Calculated properties

r2SCAN meta-GGA gives an O vacancy near the polar 4H-SiC/SiO₂ interfaces (model 3) (0.6 Å into the amorphous SiO2 from interface 2, the C face, (000-1), of 4H-SiC against SiO2, total charge 0, reaction: Si-C + H2O → Si-OH + H-C) (remark: one path at one site in one model; the bonds that change differ from those named; may include a change elsewhere in the stack; not checked against measurements) an energy of the initial state with respect to the neutral site plus free H₂O of -0.28 eV, a relative energy of the transition state (zero: separated neutral site and H₂O gas molecule) of 2.75 eV and a final-state energy relative to the isolated neutral site and gas-phase H₂O of -0.43 eV.